DFT results

linear response in r²SCAN predicts that AuNb2C in P63/mmc has an electron-phonon coupling constant λ (r2SCAN) of 0.50.